hexagonal Hf2InN in P63/mmc was studied in r2SCAN meta-GGA, where its abs. cross section per particle volume (small sphere in water, 400–700 nm) equals 13 μm²/μm³ and its abs. cross section per particle volume (small sphere in water, 700–1350 nm) equals 5.1 μm²/μm³.
CoAsP in Pmn21 was studied in r2SCAN meta-GGA, where its enthalpy of formation equals -0.36 eV atom⁻¹.
Within r2SCAN meta-GGA, monoclinic Hf4NiCuSb2 in Pm is found to have a cell volume per atom of 19.4 Å³/atom.
monoclinic CuMgInTe3 in Cm was studied in r²SCAN+rVV10 shifted to the HSE06 gap, where its long-wavelength limit of the optical refractive index n_∞ equals 2.80, its ion-clamped dielectric constant equals 7.87, its n at 589 nm equals 3.24, its optical anisotropy Δn in the long-wavelength limit equals 0.078, its optical birefringence at 589 nm equals 0.481 and its direct absorption edge (α = 1 μm⁻¹) equals 1.54 eV.
monoclinic Ba3Au3Ga in C2/m was studied in r2SCAN meta-GGA, where its ρλ product along the least favorable axis equals 48.2 ×10⁻¹⁶ Ω m².
Within r2SCAN meta-GGA, tetragonal NbRuPt2 in P4/mmm is found to have a n(Nb 4d) per atom summed over filled states of 4.0, a DOS-weighted average of E − E_F over occupied Nb 4d states of -3.67 eV, a n(Ru 4d) per atom summed over filled states of 7.3, a DOS-weighted average of E − E_F over occupied Ru 4d states of -2.70 eV, a n(Pt 5d) per atom summed over filled states of 8.8 and a DOS-weighted average of E − E_F over occupied Pt 5d states of -4.34 eV.
Within r2SCAN meta-GGA, tetragonal Ca2ScPd4Ga3 in P-4m2 is found to have a spectral width of the hyperbolic regime of 0.00 eV and an average interband contribution to Im(ε) in the 800–2500 nm range of 44.
hexagonal Y2Pd3Zn in P63/mmc was studied in r2SCAN meta-GGA, where its n(Y 4d) per atom summed over filled states equals 2.1, its DOS-weighted average of E − E_F over occupied Y 4d states equals -2.50 eV, its n(Pd 4d) per atom summed over filled states equals 9.3, its DOS-weighted average of E − E_F over occupied Pd 4d states equals -3.45 eV, its n(Zn 3d) per atom summed over filled states equals 10 and its DOS-weighted average of E − E_F over occupied Zn 3d states equals -7.42 eV.
Rb2Pt3Te4 in Fmmm was studied in r²SCAN+rVV10, where its effective mass of electrons along the crystallographic a axis equals 0.33 m₀, its electron effective mass along c equals 0.51 m₀ and its electron effective mass along [010] equals 1.1 m₀.
tetragonal ordered ScIn0.5Al0.5 in I4/mmm was studied in r2SCAN meta-GGA, where its net magnetization equals 0.00 μB per atom.
Within r²SCAN+rVV10, RbNpS2 in P63/mmc is found to have a size of the spin moment per neptunium atom with spin-orbit interaction included of 3.53 μB and a total spin magnetization with SOC of 3.88 μB per formula unit.
InHF in C2/m was studied in r²SCAN+rVV10, where its imaginary part of the interband dielectric function at 3 eV equals 5.3 and its imaginary part of the interband dielectric function at 5 eV equals 3.0.
Within r2SCAN meta-GGA, orthorhombic PdAu2Zn6 in Immm is found to have a ρλ product along the least favorable axis of 13.5 ×10⁻¹⁶ Ω m².
Within r2SCAN meta-GGA, tetragonal CuInGa5 in P4/mmm is found to have a magnitude of the In quadrupole coupling constant of 127 MHz and a highest In NQR frequency of 21.2 MHz.
Within r²SCAN shifted to the HSE06 gap, tetragonal Sr3Sn2O7 in I4/mmm is found to have a long-wavelength limit of the optical refractive index n_∞ of 1.87, an ion-clamped dielectric constant of 3.50, a n at 589 nm of 1.90, an optical anisotropy Δn in the long-wavelength limit of 0.016, an optical birefringence at 589 nm of 0.017 and an Abbe number of 39.
Within HSE06 hybrid DFT, monoclinic Na2LiPt2O6 in C2/m is found to have a computed band gap E_g of 0.24 eV.
Ta2CTe2 in R-3m was studied in r²SCAN+rVV10, where its cell volume per atom equals 20.1 Å³/atom.
triclinic Y4(Te4O10)(SO4)4 in P-1 was studied in r2SCAN meta-GGA, where its elastic modulus c11 equals 60.3 GPa, its elastic modulus c12 equals 33.3 GPa, its elastic modulus c13 equals -9.2 GPa, its elastic modulus c22 equals 66.4 GPa, its elastic modulus c23 equals 2.2 GPa and its elastic modulus c33 equals 75.8 GPa.
Within r2SCAN meta-GGA, Ni2CoS4 in Imma is found to have an EFG tensor eigenvalue V_zz for Co of -3.03 ×10²¹ V/m², a η of the EFG at Co of 0.16, a magnitude of the Co quadrupole coupling constant of 30.8 MHz and a highest Co NQR frequency of 6.58 MHz.
monoclinic Mg2Ag3 in C2/m was studied in r2SCAN meta-GGA, where its ρλ product along the least favorable axis equals 11.0 ×10⁻¹⁶ Ω m².
Within r²SCAN+rVV10, orthorhombic Y2SnAs in Cmcm is found to have a plasma frequency of 2.75 eV, an rms Fermi velocity ⟨v_F²⟩^(1/2) of 4.59 ×10⁵ m/s, an interconnect figure of merit ρλ of 33.5 ×10⁻¹⁶ Ω m², a lowest Drude plasma frequency of 2.07 eV, a maximum plasma frequency of 3.67 eV and a figure of merit ρλ along the optimal transport axis of 18.5 ×10⁻¹⁶ Ω m².
monoclinic Sr6PtAs2N in P21/c was studied in r²SCAN+rVV10 shifted to the HSE06 gap, where its computed absorption onset energy minus bandgap equals 0.16 eV, its direct absorption edge (α = 10 μm⁻¹) equals 0.92 eV, its α at 589 nm (direct transitions only) equals 22 per μm and its ideal solar conversion efficiency of a 0.5 micron thick PV cell without phonon-assisted absorption equals 2.3 %.
orthorhombic ScTi2Pt2In3 in Amm2 was studied in r2SCAN meta-GGA, where its reflectivity at 450 nm equals 54 %, its reflectivity at 550 nm equals 58 %, its reflectivity at 633 nm equals 56 % and its reflectivity at 650 nm equals 57 %.
cubic ZrCoRhSn in F-43m was studied in r2SCAN meta-GGA, where its average QTAIM charge of Zr equals 1.56 e, its average QTAIM charge of Co equals -0.31 e, its average QTAIM charge of Rh equals -1.29 e and its average QTAIM charge of Sn equals 0.03 e.